r²SCAN gives YMg11Al (space group C2/m) a CIELAB lightness of 91, an a* (CIELAB colour) of 0.00, a b* value of -1 and a chroma (C*$_{ab}$) of 1.